Simulation summary

Au₆GeBi₂ in P3̄, substitutional manganese impurity at the bismuth site, substitution level 1/6 by PBEsol → lattice parameter a 5.771 Å, lattice constant c 6.250 Å, average nearest-neighbor distance at the 18-coordinate dopant site 3.496 Å, relative variation of the volume per atom -0.754 %
Zr₂TiRh₃ in Immm, neutral zirconium self-interstitial, 36 atoms/cell by HSE12s → mean density of states in a window of roughly ±0.4 eV centred on EF 0.431 states/eV per atom
SrPt₅Sb in P1̄ by HSE06 → mean density of states in a window of roughly ±0.4 eV centred on EF 0.484 states/eV per atom
Mg₄AgGa₅ in P4/mmm, (101) surface plane, t_film = 6.0 Å by HSE06 (remark: doubtful) → mean density of states in a window of roughly ±0.2 eV centred on EF 0.265 states/eV per atom
NiZn₂O₄ in Imma by r2SCAN → mean density of states in a window of roughly ±0.4 eV centred on EF 0.314 states/eV per atom
Ta₄AlSi in I422, substitutional molybdenum impurity at the tantalum site, substitution level 1/16 by PET-OMAD-S (machine-learned potential) → ΔE_sub 0.3 eV
K4HClBr2 in P2/m, neutral Cu interstitial, 32-atom cell by AM05 → total spin moment ms of the cell 1 μB, maximum spin magnetic moment on a single atom 0.540 μB
Nb₄ZnSi in P4/mcc by HSE12 → calculated E_gap 0.0 eV
chalcopyrite AgInTe₂, substitutional lead impurity at the indium site, substitution level 1/8 by r2SCAN+rVV10 → ΔE_sub 1.0 eV
MgCdS₂ in Pna2₁, (100) surface plane, t_film = 7.1 Å by PBEsol → E_vac − E_CBM 3.9 eV
YScN₂ in I4₁/amd by SevenNet-0 (machine-learned potential) → ΔEf -1.8 eV atom⁻¹
Hg₃ZnSe₂Te₂ in Pm, substitutional sulfur impurity at the tellurium site (next to 4 Hg), substitution level 1/8 by r2SCAN → ΔE_sub -0.4 eV
Ca2ZnO3 in Cmc21 by rigid-ion Morse (force field) → atomic volume 15 Å³ per atom
YZr₃Al₈ in P3m1 by HSE06 (remark: doubtful: it includes the strain energy of another functional's geometry) → ΔEf -0.6 eV atom⁻¹
Ba3SrAu4Sn4 in C2/m by PET-MAD-S 1.6 (machine-learned potential) (remark: doubtful: the cell and its end members may not have kept one structure) → enthalpy of mixing ΔH_mix from the P63/mmc end members BaAuSn and SrAuSn 3.373 meV/atom
BaMgAg in P4/nmm by r2SCAN → lattice parameter a 4.715 Å, lattice constant c 8.630 Å